First-principles data

[r2SCAN] KHg2F5 in P21/c: ΔH_f = -1.98 eV/atom